We ran r2SCAN on hexagonal Ga2 In3 Ni1 Y3 (P-62m, #189) and found that its formation energy is -0.70 eV/atom.
We ran r2SCAN on U2Os3Si5 (C2/c) and found that its formation energy is -0.62 eV/atom.
When orthorhombic P2 Sb1 Y4 (Cmcm, #63) is calculated with r²SCAN+rVV10, the formation energy is -1.50 eV/atom.
We ran r2SCAN on cubic Al1 Cr1 Ir1 Ti1 (F-43m, #216) and found that its formation energy is -0.69 eV/atom.
When MgNiPd4Ga2 (P4/mmm) is calculated with r2SCAN, the formation energy is -0.57 eV/atom.
When tetragonal Ag1 Al2 Ga8 (P4/mmm, #123) is calculated with r2SCAN, the formation energy is 0.12 eV/atom.
When Fe5(TeO3)6Cl2 (P1) is calculated with r²SCAN+U+rVV10, the formation energy is -1.35 eV/atom.
When triplite-type Co2(PO4)F is calculated with r²SCAN+U, the formation energy is -2.12 eV/atom.
When orthorhombic Ac1 Cl1 Te1 (Pnma, #62) is calculated with r²SCAN+rVV10, the formation energy is -2.45 eV/atom.
When hexagonal S2 V1 (P63/mmc, #194) is calculated with r²SCAN+rVV10, the formation energy is -1.04 eV/atom.
When BaLa2CdO5 (I4/mcm) is calculated with r2SCAN, the formation energy is -2.91 eV/atom.
We ran r2SCAN on orthorhombic O8 Pu1 Sc2 Y1 (Cmmm, #65) and found that its formation energy is -3.25 eV/atom.
When monoclinic ordered Sc3GeSe0.5S1.5 (C2/m, #12) is calculated with r2SCAN, the formation energy is -1.70 eV/atom.
When monoclinic Al1 Mg2 Sn1 (P21/m, #11) is calculated with r2SCAN, the formation energy is -0.01 eV/atom.
When orthorhombic Au1 Cl2 Fr3 (Immm, #71) is calculated with r²SCAN+rVV10, the formation energy is -1.53 eV/atom.
We ran r²SCAN+U on monoclinic Mn1 Na1 O8 S2 (C2/m, #12) and found that its formation energy is -1.80 eV/atom.
When triclinic Cl8 Cs1 Ge2 Y1 (P-1, #2) is calculated with r²SCAN+rVV10, the formation energy is -1.75 eV/atom.
We ran r²SCAN+rVV10 on monoclinic ordered CsLiPSe3 (C2/m, #12) and found that its formation energy is -0.92 eV/atom.
When orthorhombic Al4 Ba1 O8 Pb1 (Imm2, #44) is calculated with r2SCAN, the formation energy is -3.01 eV/atom.
We ran r2SCAN on monoclinic Ba1 Ga2 Ni2 (P21/c, #14) and found that its formation energy is -0.39 eV/atom.
When tetragonal Ni6 Si1 Te2 (I4mm, #107) is calculated with r2SCAN, the formation energy is -0.25 eV/atom.
When monoclinic C15H15F3O (P21, #4) is calculated with r²SCAN+rVV10, the formation energy is -0.26 eV/atom.
We ran r2SCAN on YMgCu2Si2 (P-3m1) and found that its formation energy is -0.48 eV/atom.
We ran r2SCAN on K2Al2O(PO4)2 (P-1) and found that its formation energy is -2.77 eV/atom.